First-principles data

Calculations on Cr (110) on a NbN (110) substrate with r²SCAN+rVV10 yield a separation work of 3.86 J m-2, a work of adhesion Wad (at most 2γ_metal) of 3.86 J m-2, a contact angle of 76.6 ° and an interfacial separation of 1.65 angstrom.
Calculations on antifluorite Ir2P (111) grown on hexagonal AlN (10-10), fit 2 with r²SCAN+rVV10 (remark: this method failed a lab check: work of separation) yield an ideal work of separation (W_sep) of 2.23 J m-2.
Calculations on Os (0001) on an ε-TaN-type TaN (11−20) substrate with r²SCAN+rVV10 yield a separation work of 3.10 J m-2, a work of adhesion Wad (at most 2γ_metal) of 3.10 J m-2, a contact angle of 98.6 ° and an interfacial separation of 1.88 angstrom.
With r²SCAN+rVV10 with HSE06 band edges, we obtain for Fm-3m NaF(100) on R-3m CdCl2(0001) a VBO (film relative to the substrate) of 0.125 eV and a CBO (film relative to the substrate) of 4.10 eV.
With r²SCAN, we obtain for the Ta-Be compound Ta2Be in I4/mcm a modulus of elasticity in shear of 130 GPa and a Young's modulus (Y) of 320 GPa.
Calculations on the body-centered tetragonal In (101)/orthorhombic CaZrO3 (010) interface with r²SCAN+rVV10 with HSE06 band edges (remark: this method failed a lab check: a barrier's change between two metals on one substrate) yield an Ec − EF at the interface of 1.42 eV and an EF − Ev at the interface of 4.22 eV.
With r²SCAN, we obtain for the potassium zirconium nitride KZr2N3 in P-3m1 a cell volume per atom of 14.2 Å^3/atom.
Calculations on a cubic SrS (100)/hexagonal CdS (10-10) stack with r²SCAN+rVV10 with HSE06 band edges yield a VBO (film relative to the substrate) of 0.167 eV and a CBO (film relative to the substrate) of 1.39 eV.
Calculations on a Hf/ZnTe (110) Schottky contact with r²SCAN with HSE06 band edges (remark: this method failed a lab check: a barrier's change between two contacts on one III–V crystal; this method failed a lab check: a barrier's change between two nitrides or other such compounds on Si or Ge) yield an Ec − EF at the interface of 0.718 eV and an EF − Ev at the interface of 1.24 eV.
Calculations on fcc Cu (110) grown on hexagonal Mg3BN3 (10-12) with r²SCAN+rVV10 (remark: this method failed a lab check: work of separation) yield an ideal work of separation (W_sep) of 1.58 J m-2.
Calculations on Fm-3m LiBr(100) on P4/nmm Bi2OS2(001) with r²SCAN+rVV10 yield an ideal work of separation (W_sep) of 0.535 J m-2, a minimum interfacial distance of 2.70 angstrom and an interfacial dipole energy of 0.403 eV.
With r²SCAN, we obtain for the tantalum carbide Ta3C2 in R-3m a cell volume per atom of 12.7 Å^3/atom.
With r²SCAN+rVV10 with HSE06 band edges, we obtain for I4/mmm In(101) on P4/nmm LaOF(001) (remark: this method failed a lab check: a barrier's change between two metals on one substrate) an Ec − EF at the interface of 2.76 eV and an EF − Ev at the interface of 3.63 eV.
Calculations on cubic SrS (100) grown on trigonal BaMg2P2 (10-11) with r²SCAN+rVV10 yield an ideal work of separation (W_sep) of 0.864 J m-2, a minimum interfacial distance of 2.53 angstrom and an interfacial dipole energy of -0.254 eV.
Calculations on fcc Al (100) grown on tetragonal AgIn5Se8 (001) with r²SCAN+rVV10 yield a minimum interfacial distance of 2.59 angstrom and an interfacial dipole energy of -0.444 eV.
With r²SCAN+rVV10, we obtain for cubic LaSb (100) grown on trirutile ZnSb2O6 (100) a minimum interfacial distance of 2.13 angstrom and an interfacial dipole energy of -2.46 eV.
Calculations on cubic MgS (100) grown on tetragonal BaO2 (001) with r²SCAN+rVV10 yield an ideal work of separation (W_sep) of 1.02 J m-2, a minimum interfacial distance of 2.19 angstrom and an interfacial dipole energy of 1.58 eV.
With r²SCAN+rVV10 with HSE06 band edges, we obtain for an orthorhombic P2O5 (100)/tetragonal ZnP2 (001) stack a VBO (film relative to the substrate) of -5.76 eV and a CBO (film relative to the substrate) of -0.275 eV.
With r²SCAN+rVV10 with HSE06 band edges, we obtain for Pmc21 AlGaN2(010) [wurtzite (10-10)] on I41/a HfGeO4(001) a VBO (film relative to the substrate) of 2.00 eV and a CBO (film relative to the substrate) of 0.141 eV.
With r²SCAN+rVV10, we obtain for V (110) on a polar orthorhombic hafnia-type HfO2 (210) substrate (remark: this method failed a lab check: a work of adhesion's change between two substrates) a separation work of 2.16 J m-2, a work of adhesion Wad (at most 2γ_metal) of 2.16 J m-2 and a contact angle of 105 °.
Calculations on a tetragonal NiF2 (100)/orthorhombic Te2SO7 (010) stack with r²SCAN+rVV10 with HSE06 band edges yield a VBO (film relative to the substrate) of 0.662 eV and a CBO (film relative to the substrate) of 1.83 eV.
With r²SCAN+rVV10 with HSE06 band edges, we obtain for Pm-3m SrHg(110) on Fm-3m SrF2(110) (remark: this method failed a lab check: a barrier's change between two metals on one substrate) an Ec − EF at the interface of 1.12 eV and an EF − Ev at the interface of 7.95 eV.
Calculations on MoS2 on WS2 with HSE06 with r²SCAN's spin-orbit shift yield a calculated energy gap of the bottom layer of 2.04 eV and a calculated energy gap of the top layer of 2.07 eV.
Calculations on the titanium tantalum indium boride TiTa2InB4 in Pmmm with r²SCAN yield a magnetic moment per atom of 0.00 Bohr magnetons per atom.